Calculations on the (110) surface of VNi5 [C2/m] (9.4 Å film) with HISS yield a density of states N(E) averaged over approximately EF ± 0.2 eV of 0.465 states/eV per atom.

Calculations on CsEuS2(11-20) [R-3m, rhombohedral] (4.1 Å thick film) with DFT-PBEsol yield a largest local magnetic moment (spin contribution) of 6.242 Bohr magnetons.